When Fr2NbBr4Cl2 [I4/mmm] is calculated with r²SCAN+rVV10, the formation enthalpy is -1.72 eV per atom. When CsK2ScF6 [P21/c] is calculated with DFT (r2SCAN), the VB1–VB2 splitting is 0.00 eV. When Cs3ScF6 [P4/mnc] is calculated with DFT (r2SCAN), the energy above hull (E_hull) is 0.0 meV/atom, the E_coh is 4.68 eV per atom and the crystallographic density Dx is 4.22 g/cm³. We ran r²SCAN+rVV10 on AsP [P-3m1] and found that its arsenic electric field gradient (Vzz) is -12.6 ×10²¹ V/m², its asymmetry parameter of the electric field gradient at As is 0.00, its abs(CQ) for As is 94.5 MHz, its As NQR frequency ν_NQR (highest line) is 47.3 MHz, its phosphorus electric field gradient (Vzz) is -5.60 ×10²¹ V/m² and its asymmetry parameter of the electric field gradient at P is 0.00. When NiCuSn2 [P21/m] is calculated with DFT (r2SCAN), the CIELAB lightness L* is 83, the CIELAB a* (+ red, − green) is 0.00, the b* is 2 and the C* value in CIELAB color space is 2. We ran r²SCAN+rVV10 on C8H12CdN8O4 [P21/c] and found that its B is 15.0 GPa. When CsNbO(SO4)2 [Pnma] is calculated with hybrid DFT (HSE06), the computed band gap Eg is 4.60 eV. We ran DFT (r2SCAN) on ordered Ta3W1.5Mo0.5 [P21/m] and found that its average Bader volume per Ta atom is 15.7 Å³, its average Bader volume per W atom is 19.3 Å³ and its average Bader volume per Mo atom is 18.1 Å³. We ran r²SCAN+rVV10 on C11H19Cl4N3O2Sn [P-1] and found that its energy above hull (E_hull) is 178 meV/atom, its E_coh is 4.33 eV per atom, its crystallographic density Dx is 1.86 g/cm³ and its formation energy per atom including spin-orbit coupling is -0.381 eV per atom. When BaEuZr2O6 [P4/mmm] is calculated with r²SCAN shifted to the HSE06 gap, the ordinary refractive index at 589 nm is 2.12 and the refractive index for 589 nm light polarised parallel to the c-axis is 2.11. When La2IrCuSn4 [Amm2] is calculated with DFT (r2SCAN), the ħω_p (intraband, unscreened) is 3.26 eV, the unscreened plasma energy (minimum over polarisation directions) is 2.16 eV, the lowest volume plasmon energy Ep is 13.47 eV, the solar energy absorption of an opaque layer is 46 %, the daylight transmission at 10 nm thickness is 28 % and the bandwidth of hyperbolic dispersion is 0.00 eV. We ran DFT (r2SCAN) on Sc2VFe5B2 [P4/mbm] and found that its average Bader volume per Sc atom is 9.8 Å³, its average Bader volume per V atom is 11.3 Å³, its average Bader volume per Fe atom is 13.6 Å³ and its average Bader volume per B atom is 10.0 Å³.